* Zn2GeS4 (I-42m): DFT (LDA) calculated energy gap 2.28 eV
* rhombohedral Li2BrCl (R-3m), (4+4) SL: DFT-PBE atomic volume 19.0 Å^3/atom
* MoSSe, atomically thin sheet, 180°-twisted bilayer with S in the hollow position: PBE+D3(BJ) (remark: doubtful) EA 3.58 eV
* Bi2Se2Te, atomically thin sheet: r2SCAN+D3(BJ) lattice constant a 4.218 Å, average nearest-neighbor distance 2.939 Å, thickness between the outermost atoms 7.278 Å
* InGaSe2, atomically thin sheet, bilayer, one layer rotated by 180°, Se directly above In: PBE+D3(BJ) lattice constant a 3.892 Å, average nearest-neighbor distance 2.571 Å, thickness between the outermost atoms 13.33 Å, spacing d between monolayer centers in the bilayer 8.210 Å
* FePtNi2 (Pmm2): DFT-PBEsol D(E) averaged from about 0.4 eV below to about 0.4 eV above E_F 0.964 states/eV per atom, spin polarization near E_F -52.53 %, largest local spin magnetic moment μ_spin 2.977 μ_B
* InBiPBr, atomically thin sheet, bilayer, one layer rotated by 180°, Bi directly above P: r2SCAN+D3(BJ) (remark: doubtful) D(E) averaged from about 0.2 eV below to about 0.2 eV above E_F 0.189 states/eV per atom
* tetragonal FeCoPt (I4mm): DFT-PBEsol magnetic moment per atom 1.56 μ_B/atom
* GaCBr, atomically thin sheet, two monolayers in the same orientation, bromine above carbon: PBE+D3(BJ) work function 5.49 eV
* monoclinic SnPbGe2P2As2 (Cm), (1+1) SL: DFT-PBE D(E) averaged from about 0.4 eV below to about 0.4 eV above E_F 0.305 states/eV per atom
* tetragonal BaSrTiSnO6 (P4/mmm), (2+2) SL: DFT (LDA) hole effective mass (harmonic mean over directions) 1.401 m_e
* hexagonal TaMoSe2S2 (P-6m2), (2+2) SL: DFT (LDA) (remark: doubtful) D(E) averaged from about 0.4 eV below to about 0.4 eV above E_F 0.357 states/eV per atom